Crystal  Symmetry  System  Method  Static dielectric constant
Ba2SH2  P-3m1  at 3 gigapascals  DFT (PBEsol)  10.0